| Formula | Symmetry | Theory | Result |
|---|---|---|---|
| CsCl-type MgRh | Pm-3m | isotropic Eliashberg theory in r2SCAN | superconducting temperature by isotropic Eliashberg theory in r2SCAN, with any correction for spin-orbit coupling 0.0 K |
| Be2MgP2 | No. 164 | Boltzmann equation in the hybrid HSE06 | share of the lattice thermal conductivity that is tunnelling between modes at 300 K by the Boltzmann equation in HSE06 1.32 %; ratio of the best direction's lattice thermal conductivity to the worst's at 300 K by the Boltzmann equation in HSE06 1.42; lattice thermal conductivity in its worst direction at 300 K by the Boltzmann equation in HSE06 10.95 W/(m K); mean width of the phonons, as a share of their frequency, at 300 K by the Boltzmann equation in HSE06 1.06 %; mean lattice thermal conductivity in HSE06 at 300 K 14.02 W/(m K) |